* wurtzite AlN in P6$_{3}$mc, nitrogen on the aluminum site, charge -1, spin 1/2, about Cs symmetry, nucleus: Al with 4 N at 1.89 to 1.90 Å, 5.89 Å from the atom with the most spin, mean of 2 alike: PBEsol on HSE06 geometries aluminum-27 nuclear quadrupole coupling eQV_zz/h 1.73 MHz, atomic spin population (Voronoi partitioning) 0.001 electrons
* alpha-Al2O3 in R-3c, Si on Al's site, charge 0, spin 1/2, about C3 symmetry, nucleus: Al with 6 O at 1.92 Å, 2.81 Å from the atom with the most spin: r²SCAN on HSE06 geometries (remark: this charge is never the stable one) aluminum-27 nuclear quadrupole coupling eQV_zz/h 1.67 MHz, atomic spin population (Voronoi partitioning) -0.001 electrons